| compound | case | method | result |
|---|---|---|---|
| the third intermediate in the aqueous oxidation of the In-N bond of InCl2(H2O)-NH2 (a cluster model of InN) by Br2 | 3 further explicit waters, etchant at 1 mol/L, multistep oxidation; at this point: with the bond whole and a new group other than water on the metal after the oxidant has split | ωB97M-V/SMD//B3LYP-D4 | In-N Wiberg bond order (bond to the leaving group) 0.27; intrinsic atomic orbital charge on the central In 1.14 e; intrinsic atomic orbital charge on the leaving N -0.69 e; In-Br Wiberg bond order (new bond) 0.65 |
| intermediate in the aqueous cleavage of the In-N bond of In(NH2)2(NH3)-NHIn(NH2)2(NH3) (a cluster model of InN) by H2O2 (keeping its O-O bond) | 3 further explicit waters, etchant at 1 mol/L, a path on which the metal first binds the new group; at this point: with the bond whole and a new group other than water on the metal | ωB97M-V/SMD//B3LYP-D4 | In-N Wiberg bond order (bond to the leaving group) 0.41; intrinsic atomic orbital charge on the central In 1.44 e; intrinsic atomic orbital charge on the leaving N -1.00 e |